CuMg₉O₁₀ (C2/m, no. 12) | r2SCAN+U | magnetization M 0.0 μ_B/atom